rev-vdW-DF2//r2SCAN+rVV10 run on EtSH adsorbed on chlorinated α-Al2O3(0001), with 5.1 terminal Cl and 5.1 bridging OH per nm², associative (non-dissociative) adsorption at 0.73 nm⁻² (remark: not checked against measurements) finished: Ead (negative values indicate attraction to the surface) = -0.57 eV
DFT-PBEsol run on otherwise H-terminated Si(001)-2×1, band of the antisymmetric C-H stretch of CH3 bonded to Si (2 modes per cell) at the reacting site after the step SiH3CH3(g) → SiH3* + CH3* (at the two atoms of one dimer (bare Si and bare Ge)), supercell cross-section 2.4 nm² (remark: the product may have lower forms) finished: harmonic vibrational frequency (intensity-weighted average) = 3038 cm⁻¹
DFT-PBEsol run on SnO2 (P42/mnm), rutile-type structure, in tension along [100], other stresses relaxed finished: true tensile stress σ at ε = 1% = 1.11 GPa, true tensile stress σ at ε = 2.5% = 2.81 GPa, true tensile stress σ at ε = 5% = 5.75 GPa, true tensile stress σ at ε = 7.5% = 8.76 GPa, true tensile stress σ at ε = 10% = 11.7 GPa, true tensile stress σ at ε = 12.5% = 14.6 GPa
BEEF-vdW on rev-vdW-DF2 geometries run on unpassivated (10-10) face of wurtzite ZnO, ordered monolayer of the carboxylic acid C7H5F9O2 (R-COOH → RCOO* + H*, R = 1H,1H,2H,2H-perfluorohexyl, H* on a surface anion), 2.39 molecules per square nanometre, with 2 in the computational cell (remark: this kind of calculation missed its lab check; such changes were mostly too negative) finished: work function change upon coating (vacuum level shift, no band bending) = 0.41 eV